Calculated properties

DFT-PBEsol run on cubic NiSi2 (space group Fm-3m), P on Si's site near Si on Ni's site (remark: not checked against measurements; the real crystal may never be dilute in its defects) finished: formation energy relative to that of P on Ni's site = -0.05 eV